DFT results

crystal, system, theory, remark, Hirshfeld spin moment of In [Bohr magnetons], N↑ − N↓ [Bohr magnetons]
single In atom on freestanding pristine monolayer InSe, at its landing site, r²SCAN+rVV10, the spin state depends on the k-mesh, 0.04, 1
one In atom on free-standing graphene with a six-atom hole (one ring) whose 6 rim atoms are replaced by O, where it lands, r²SCAN+rVV10, the spin state depends on the k-mesh, 0.00, 0.67